copper (Fm-3m), B_i-O_i defect pair, 108-site supercell by PBEsol on rescaled r²SCAN geometries (remark: not checked against measurements; the lone B has another site of nearly the same energy; only an order of magnitude, with no vibrational entropy) => base-10 logarithm of the mass-action constant for pair formation at 100 °C (dilute solution, concentrations per host atom) 4.2, base-10 logarithm of the mass-action constant for pair formation at 400 °C (dilute solution, concentrations per host atom) 2.8